Calculated properties

Within ωB97X-D3(BJ), gaseous NbBr4 is found to have a dipole moment of 0.00 D.

An O atom (neighbours In at 2.08 Å (which has 5 O), In at 2.09 Å (5 O), In at 2.11 Å (4 O); 2.45 Å from the defect) at interstitial H (charge -1; as H on metal; nearest metals In at 1.8 Å, In at 2.2 Å, Zn at 2.4 Å, In at 2.5 Å and In at 3.1 Å) in a-InGaZnO (In:Ga:Zn = 4:2:3) was studied in r2SCAN meta-GGA (remark: not checked against measurements; a learned potential made the glass; usually not the lowest form at this charge; without the cell's charged background, about 0.2 eV higher per unit of positive charge; with the core hole its sign may differ), where its initial-state ΔBE(O 1s) vs. the O mean in the defect-free film equals -0.31 eV and its ΔE$_{B}$(O 1s, initial state) with respect to the same site in the defect-free cell equals -0.73 eV.

Within r²SCAN+rVV10//rev-vdW-DF2, HI* → H* + I* on Al/Co-terminated CoAl(110) (remark: not checked against measurements; the slab's lower magnetic state isn't used) is found to have a ΔE$_{rxn}$ (species adsorbed separately) of -2.48 eV.

H interstitial in low-density amorphous InGaZnO$_{4}$ (5.53 g/cm³) (independent structural model 3 with 168 atoms) was studied in DD-PBE0 + transition-state theory with r²SCAN prefactors (remark: a learned potential made the glass; the activation energy is too high, to judge by measurements; the highest saddle's energy is only estimated), where its log10(D [cm²/s]) (q = +1, T = 100 °C) equals -19.8, its log10(D [cm²/s]) (q = +1, T = 200 °C) equals -16.1, its log10(D [cm²/s]) (q = +1, T = 300 °C) equals -13.8 and its log10(D [cm²/s]) (q = +1, T = 400 °C) equals -12.1.

Within rev-vdW-DF2, surface decomposition of Ni(CH$_{2}$CHCH)* to Ni* + CH$_{2}$CHCH* on the mixed Ni/Si termination of NiSi(111) (remark: this method missed its lab check; the saddle has no imaginary mode on a rigid slab) is found to have an activation energy (E$_{a}$) relative to the adsorbed reactant state of 0.68 eV.

the reaction YOCl(g) + e⁻ → YCl⁺(g) + O(g) + 2e⁻ was studied in PBE0-D3(BJ)//ωB97X-D3(BJ) (remark: not checked against measurements), where its thermodynamic threshold (T = 0 K) equals 13.03 eV.

the reaction Al(C2H5)3F* + RhF5* → Al(C2H5)2F* + Rh(C2H5)F5* on Al/Rh-terminated RhAl(110) was studied in harmonic transition-state theory on rev-vdW-DF2 (remark: this method missed its lab check on barriers; a bond is so stretched that an adsorbate may be little more than its pieces; the barrier may be far too high, as the path may not begin at the reactant's lowest pose; the path may not begin at the reactant's pose; only an estimate, as no saddle converged; a reactant or product has no intact minimum), where its lg(k$_{f}$/s⁻¹) at 200 °C, site-normalised, unit coverages equals -8.2, its lg(k$_{f}$/s⁻¹) at 300 °C, site-normalised, unit coverages equals -4.5 and its lg(k$_{f}$/s⁻¹) at 400 °C, site-normalised, unit coverages equals -1.8.

A Ga atom (neighbours O at 1.86, 1.89, 1.89, 1.97 and 2.04 Å; nearest metal Ga at 2.93 Å; 2.09 Å from the defect) at an O vacancy (charge +2; the missing O was bonded to 3 Ga; nearest metals Ga at 2.1 Å, Ga at 2.1 Å, Ga at 2.3 Å, Ga at 2.7 Å and Ga at 3.1 Å) in a-Ga$_{2}$O$_{3}$ was studied in r²SCAN ΔSCF (remark: not checked against measurements; a learned potential made the glass; without the cell's charged background, about 0.2 eV higher per unit of positive charge), where its Ga 2p chemical shift in binding energy, referenced to the average of all Ga sites in the defect-free film equals 0.29 eV.

gaseous MoCl(CO)5⁻ (singlet, anion of: pentacarbonylchloromolybdenum) was studied in ωB97X-D3(BJ), where its largest C–Mo–Cl bond angle equals 180 deg.

Within GGA-PBEsol, a cell of 16 MgO formula units in the NaCl structure with 2 Be substituting for Mg (one quasi-random cell, (111) film clamped to the lattice of NbN, space group P1, pseudocubic axes a ≤ b ≤ c, single domain at 0 K and fixed strain) (remark: not checked against measurements; r2SCAN+rVV10 misses the rise in permittivity seen in real (Be,Mg)O films) is found to have a cross-plane relative permittivity ε$_{r}$ from the D–E chord between ±1 MV/cm of 12.3, an induced out-of-plane polarisation at a field of 1 MV/cm of 1.00 μC/cm2 and an electrostatic energy density stored at 1 MV/cm along the film normal of 0.50 J/cm³.

Within r²SCAN ΔSCF on r²SCAN+rVV10 geometries, an F atom (bonded to Si of the surface) of reacted XeF2 (split into Xe (with no bond to the surface), F (on Si) and F (on Ge)) on dimerized (100) surface of Si$_{0.5}$Ge$_{0.5}$ with (2×1) periodicity and one hydrogen atom adsorbed on each dimer atom (coverage 0.82 × 10¹⁴ cm⁻²) (remark: not checked against measurements; one random arrangement of the alloy; other products may be lower) is found to have an E$_{B}$(F 1s) − E$_{B}$(F 1s, F bonded to Xe in XeF$_{2}$ gas) of -0.86 eV, an initial-state contribution to the fluorine 1s chemical shift from fluorine bonded to xenon in XeF$_{2}$ vapour of 0.32 eV and a core-hole screening part of the F 1s CLS relative to F bonded to Xe in an isolated XeF$_{2}$ molecule of -1.18 eV.

A P–vacancy defect pair (PSi–VSi) in 4H-SiC (4H polytype, charge -1, spin 1, on the hexagonal site of Si and the quasi-cubic site of Si, about Cs symmetry, nucleus: P with 4 C at 1.69 to 1.86 Å, part of the defect, 3.73 Å from the atom with the most spin) was studied in HSE06 hybrid DFT, where its N↑ − N↓ in the atom's Voronoi cell equals -0.001 electrons.

Within PBE0-D3(BJ)/SMD//B3LYP-D4 with no outer waters, the complexation reaction [WO$_{4}$]²⁻ + C$_{2}$H$_{2}$O$_{4}$ = [WO$_{2}$(C$_{2}$O$_{4}$)(OH)$_{2}$]²⁻ in water (ligand, in any protonation state: oxalate) (remark: not checked against measurements, and ωB97M-V/SMD's mean absolute error on binding constants is 8.1 log units) is found to have a log_10 K (25 °C) of 14.1.

Within RPBE on rescaled r²SCAN geometries, the Ag-H pair (Ag on Cu's site and interstitial H) in Cu [No. 225] (108 atoms in the defect-free supercell) (remark: not checked against measurements) is found to have a binding energy (most stable structure identified, positive for attraction and negative for repulsion) of 0.012 eV.

a 5-layer stack of WSe2 in AbA BaB AcA BaB AbA stacking (sites lettered from the bottom, anions in capitals) was studied in HSE06 on r²SCAN+rVV10 geometries (remark: not checked against measurements), where its ⟨φ⟩_2 − ⟨φ⟩_1 (layer averages of the electrostatic potential at the atoms, numbered from the lowest layer) equals 7.1 mV, its ⟨φ⟩_3 − ⟨φ⟩_2 (layer averages of the electrostatic potential at the atoms, numbered from the lowest layer) equals -43.8 mV, its ⟨φ⟩_4 − ⟨φ⟩_3 (layer averages of the electrostatic potential at the atoms, numbered from the lowest layer) equals 43.8 mV and its ⟨φ⟩_5 − ⟨φ⟩_4 (layer averages of the electrostatic potential at the atoms, numbered from the lowest layer) equals -7.1 mV.

Within RPBE, the C11b WSi$_{2}$ (307)[010] symmetric tilt grain boundary (remark: not checked against measurements; the cut leaves faces that lie above the crystal's plain ones) is found to have a W$_{sep}$ of 3.34 J/m2.